Computed values

an O vacancy near the interface of SiO2 on relaxed Si0.25Ge0.75(001), 5.4 Å into the amorphous SiO2 from interface 1, at a site bonded to 2 Si
functional: HISS
remark: one site in one model; shallow levels aren't counted
equilibrium defect charge state across the full band gap of Si0.25Ge0.75: 0.00 e